Simulation summary

At the PBEsol (partly with r²SCAN force constants) + T-matrix and Boltzmann transport level, Ge replacing Si (Ge_Si) in 4H-SiC in No. 186 (4H, Si(h) site, neutral defect, directionally averaged) (remark: the same calculation in r2SCAN missed its lab check) shows a κL at 300 K with 1 × 10¹⁷ defects/cm³ of 424 W/(m·K), a phonon thermal conductivity at 300 K and a defect density of 1 × 10¹⁸ cm⁻³ of 415 W/(m·K), a phononic thermal conductivity at 300 K with 1 × 10¹⁹ defects per cubic centimetre of 355 W/(m·K), a kph (300 K, defect conc. 1e20 cm⁻³) of 213 W/(m·K) and a lattice thermal conductivity κL (300 K, 1e21 defects/cm³) of 93.3 W/(m·K).